Calculated properties

Calculations on SrCo2O4 (space group #59) with r²SCAN+U yield an electron effective mass for density of states calculations of 1.6 m_e, an effective conduction band density of states (300 K) of 5e+19 cm^-3, a CB1–CB2 separation of 0.00 eV, a mh* of 3.4 m_e, an effective hole mass for density of states calculations of 9.2 m_e and a NV (300 K) of 7e+20 cm^-3.
With r²SCAN+rVV10, we obtain for MnSn4Se5 (space group #79) an electron effective mass for density of states calculations of 0.61 m_e, an effective conduction band density of states (300 K) of 1.2e+19 cm^-3, an energy distance to the next-lowest conduction band with the same spin orientation of 0.44 eV, a mh* of 0.28 m_e, an effective hole mass for density of states calculations of 1.5 m_e and a NV (300 K) of 4.5e+19 cm^-3.
With r²SCAN, we obtain for YPdF5 (space group #2) an electron effective mass for density of states calculations of 4.8 m_e, an effective conduction band density of states (300 K) of 2.6e+20 cm^-3, a CB1–CB2 separation of 2.95 eV, a mh* of 14 m_e, an effective hole mass for density of states calculations of 13 m_e and a NV (300 K) of 1.2e+21 cm^-3.
With r²SCAN, we obtain for La2Zr2O5Se2 (space group #139) an electron effective mass for density of states calculations of 2.1 m_e, an effective conduction band density of states (300 K) of 7.5e+19 cm^-3, a CB1–CB2 separation of 0.01 eV, a mh* of 0.70 m_e, an effective hole mass for density of states calculations of 2.3 m_e and a NV (300 K) of 9e+19 cm^-3.
Calculations on CsRbSe (space group #62) with r²SCAN+rVV10 yield an electron effective mass for density of states calculations of 0.28 m_e, an effective conduction band density of states (300 K) of 3.8e+18 cm^-3, a CB1–CB2 separation of 0.62 eV, a mh* of 2.4 m_e, an effective hole mass for density of states calculations of 2.6 m_e and a NV (300 K) of 1.1e+20 cm^-3.
With r²SCAN+rVV10, we obtain for Tl2MnNp2S6 (space group #12) an electron effective mass for density of states calculations of 13 m_e, an effective conduction band density of states (300 K) of 1.2e+21 cm^-3, an energy distance to the next-lowest conduction band with the same spin orientation of 0.00 eV, a mh* of 4.7 m_e, an effective hole mass for density of states calculations of 6.2 m_e and a NV (300 K) of 3.9e+20 cm^-3.
Calculations on Ra2HgO2I2 (space group C2/m) with r²SCAN+rVV10 yield an electron effective mass for density of states calculations of 0.39 m_e, an effective conduction band density of states (300 K) of 6.2e+18 cm^-3, a CB1–CB2 separation of 1.46 eV, a mh* of 2.5 m_e, an effective hole mass for density of states calculations of 4.4 m_e and a NV (300 K) of 2.3e+20 cm^-3.
With r²SCAN, we obtain for beta-NaFeO2-type lithium gallium disulfide an electron effective mass for density of states calculations of 0.43 m_e, an effective conduction band density of states (300 K) of 7e+18 cm^-3, a CB1–CB2 separation of 0.38 eV, a mh* of 1.2 m_e, an effective hole mass for density of states calculations of 1.4 m_e and a NV (300 K) of 4.2e+19 cm^-3.
With r²SCAN+rVV10, we obtain for Pb2MgCl6 (space group P42/mnm) an electron effective mass for density of states calculations of 3.4 m_e, an effective conduction band density of states (300 K) of 1.5e+20 cm^-3, a CB1–CB2 separation of 0.00 eV, a mh* of 1.8 m_e, an effective hole mass for density of states calculations of 4.4 m_e and a NV (300 K) of 2.3e+20 cm^-3.
Calculations on Mg2MoO4 (space group #91) with r²SCAN+U yield an electron effective mass for density of states calculations of 2.6 m_e, an effective conduction band density of states (300 K) of 1.1e+20 cm^-3, an energy distance to the next-lowest conduction band with the same spin orientation of 0.00 eV, a mh* of 9.3 m_e, an effective hole mass for density of states calculations of 12 m_e and a NV (300 K) of 1.1e+21 cm^-3.
With r²SCAN, we obtain for K4ReO5 (space group #79) an electron effective mass for density of states calculations of 11 m_e, an effective conduction band density of states (300 K) of 9.7e+20 cm^-3, an energy distance to the next-lowest conduction band with the same spin orientation of 0.00 eV, an absolute energy difference between the majority- and minority-spin conduction band edges of 0.23 eV, a mh* of 18 m_e and an effective hole mass for density of states calculations of 7.8 m_e.
With r²SCAN, we obtain for FrRbSO4 (space group #156) an electron effective mass for density of states calculations of 0.43 m_e, an effective conduction band density of states (300 K) of 7e+18 cm^-3, a CB1–CB2 separation of 1.54 eV, a mh* of 7.7 m_e, an effective hole mass for density of states calculations of 9.1 m_e and a NV (300 K) of 6.9e+20 cm^-3.